Computed values

Within HSE06, orthorhombic Na2CuAs(100) surface [Cmcm, no. 63] (Na-terminated, with CuAs beneath, from the bulk band edges) is found to have an E_vac − E_VBM of 2.66 eV. tetragonal ordered In0.5Al0.5P(101) surface [I-42d, no. 122] (terminated by a half-occupied layer of P, with In beneath, from the bulk band edges) was studied in HSE06, where its E_vac − E_VBM equals 5.55 eV. cubic GaTaF6(100) surface [Fm-3m, no. 225] (F-terminated, with GaTaF4 beneath, from the bulk band edges) was studied in r²SCAN, where its E_vac − E_VBM equals 7.83 eV. The (001) surface of Al2SbAs [P-4m2] (ending in half a plane of Al over As, from the bulk band edges) was studied in r2SCAN+rVV10, where its E_vac − E_VBM equals 5.35 eV. The (11-20) surface of Na6CoSe4 [P63mc] (ending in Na (out of NaSe) over Se (out of NaSe) and Na, from the bulk band edges) was studied in r²SCAN, where its E_vac − E_VBM equals 3.48 eV. Within r2SCAN+rVV10, monoclinic ThTe2I2(110) surface [C2/m, no. 12] (I-terminated, with Te beneath, from the bulk band edges) is found to have an E_vac − E_VBM of 6.05 eV. trigonal BaInAlF6(11-20) surface [P3m1, no. 156] (terminated by 2 F, with BaInAlF2 beneath, from the bulk band edges) was studied in r²SCAN, where its E_vac − E_VBM equals 5.80 eV. trigonal KNaTeO3·3H2O(10-10) surface [P31c, no. 159] (terminated by 2 O, with H beneath, from the bulk band edges) was studied in r²SCAN, where its E_vac − E_VBM equals 5.26 eV. rhombohedral Ge3(PO4)F3(10-10) surface [R3, no. 146] (terminated by a half-occupied layer of F, with Ge (out of GeF), GeO (out of Ge2O) and O beneath, from the bulk band edges) was studied in HSE06, where its E_vac − E_VBM equals 7.78 eV. Within r²SCAN, rhombohedral Zr2Ru3Sb2(01-12) surface [R3m, no. 160] (terminated by a half-occupied layer of Ru, with 2 Sb beneath, from the bulk band edges) is found to have an E_vac − E_VBM of 4.52 eV. Within r²SCAN, tetragonal ordered Hf0.5Zr0.5O2(101) surface [I4_1md, no. 109] (terminated by 2 O, with 2 O and Hf3Zr beneath, from the bulk band edges) is found to have an E_vac − E_VBM of 7.56 eV. Within HSE06, monoclinic SrHfGe2O7(100) surface [C2, no. 5] (GeO-terminated, with O beneath, from the bulk band edges) is found to have an E_vac − E_VBM of 8.94 eV. Within r²SCAN, the (010) surface of Sn2P2S6 [Pc] (ending in half a plane of S over half a plane of S and SnP, from the bulk band edges) is found to have an E_vac − E_VBM of 6.13 eV. The (01-11) surface of hexagonal La2O3 [P-3m1] (ending in O over La, from the bulk band edges) was studied in HSE06, where its E_vac − E_VBM equals 5.91 eV. Within HSE06, the (100) surface of γ-Ge3N4 [Fd-3m] (ending in half a plane of Ge over Ge2N4, from the bulk band edges) is found to have an E_vac − E_VBM of 6.89 eV. Within HSE06, O3-sodium chromium oxide(10-14) surface [R-3m, no. 166] (O-terminated, with NaCr beneath, from the bulk band edges) is found to have an E_vac − E_VBM of 5.08 eV. Within r2SCAN+rVV10, monoclinic Sr3ScSb3(001) surface [P2_1/c, no. 14] (Sr-terminated, with Sb beneath, from the bulk band edges) is found to have an E_vac − E_VBM of 3.52 eV. Within r²SCAN, orthorhombic Ca2PO3N(100) surface [Pnma, no. 62] (CaN-terminated, with a half-occupied layer of O, P and Ca beneath, from the bulk band edges) is found to have an E_vac − E_VBM of 5.28 eV. Within r²SCAN, orthorhombic CuMgO2(201) surface [Cmme, no. 67] (O-terminated, with Cu2Mg2O2 beneath, from the bulk band edges) is found to have an E_vac − E_VBM of 4.22 eV. orthorhombic La2OSe2(101) surface [Pnma, no. 62] (terminated by Se (out of LaSe), with La (out of LaSe) and Se beneath, from the bulk band edges) was studied in HSE06, where its E_vac − E_VBM equals 6.20 eV. The (01-1) surface of Gd5Y11O24 [P1] (ending in Y3O3 over GdO3, from the bulk band edges) was studied in r²SCAN, where its E_vac − E_VBM equals 4.90 eV. monoclinic CaMn2Bi2(10-1) surface [P2_1/m, no. 11] (Bi-terminated, with Mn beneath, from the bulk band edges) was studied in HSE06, where its E_vac − E_VBM equals 3.82 eV. rhombohedral Ba3CaPdO6(11-20) surface [R-3c, no. 167] (terminated by 2 Ba, with 2 O beneath, from the bulk band edges) was studied in HSE06, where its E_vac − E_VBM equals 4.17 eV. Within HSE06, cubic K3SbSe3(210) surface [P2_13, no. 198] (Sb-terminated, with K and Se beneath, from the bulk band edges) is found to have an E_vac − E_VBM of 4.76 eV.